Simulation summary

amorphous Hf41Zr30Ba17Al12 oxynitride with 25% N | DFT (r2SCAN) (remark: a learned potential made the glass) | static dielectric constant: 20.2
amorphous germanium-arsenic-antimony-selenium (26 at.% Ge, 17 at.% As, 13 at.% Sb and 44 at.% Se) | r2SCAN with HSE06's shift (remark: a learned potential made the glass) | refractive index n at λ = 1550 nm: 3.379
amorphous Si16.3Zr8.3Al8Ti2.1O65.3 | DFT (r2SCAN) (remark: a learned potential made the glass) | static dielectric constant: 8.34
amorphous B31.9Mg15.7O30.4N22 | r2SCAN+rVV10 (remark: a learned potential made the glass) | density: 2.362 g cm⁻³ | modulus of elasticity: 88.0 GPa | mean number of nearest neighbours around a cation: 3.59 | mean bond length ⟨d⟩: 1.700 Å | ΔEf: -1.94 eV/atom
amorphous germanium-silicon-arsenic-selenium (30 at.% Ge, 10 at.% Si, 11 at.% As and 49 at.% Se) | hybrid DFT (HSE06) (remark: a learned potential made the glass) | calculated band gap (tail states excluded): 1.95 eV
amorphous Ta16Ge8Ti6.7O69.3 | r2SCAN with HSE06's shift (remark: a learned potential made the glass) | calculated optical band gap (Tauc): 4.57 eV | refractive index n at λ = 633 nm: 2.025
amorphous Ge18Te44Se38 | r2SCAN with HSE06's shift (remark: a learned potential made the glass) | refractive index n at λ = 1550 nm: 3.478
amorphous Sn15.5Ga11.4In10O63.1 | r2SCAN with HSE06's shift (remark: a learned potential made the glass) | refractive index n at λ = 633 nm: 2.050
amorphous arsenic-selenium (6 at.% As and 94 at.% Se) | DFT (r2SCAN) (remark: a learned potential made the glass) | static dielectric constant: 8.78
amorphous Hf67Si23Al10 oxynitride with 30% N | r2SCAN+rVV10 (remark: a learned potential made the glass) | density: 7.851 g cm⁻³ | modulus of elasticity: 155 GPa | mean number of nearest neighbours around a cation: 5.46 | mean bond length ⟨d⟩: 2.025 Å | ΔEf: -2.87 eV/atom
amorphous SiC:H (17 at.% Si, 46 at.% C and 37 at.% H, ρ = 2.410 g/cm³) | r2SCAN with HSE06's shift (remark: a learned potential made the glass; this method failed a lab check: refractive index) | refractive index n at λ = 633 nm: 2.235
amorphous Al17.9B12.6Ca6.9Si3.3O59.3 | DFT (r2SCAN) (remark: a learned potential made the glass) | static dielectric constant: 6.96